Compound, Space group, Method, Result
BPd3Yb, Pm-3m, AM05, density of states within about 0.2 eV of the Fermi level 3.420 states/eV per atom
Al3CeCo2, P6/mmm, LDA, density of states within about 0.2 eV of the Fermi level 1.358 states/eV per atom; largest spin moment on one atom 0.000 μB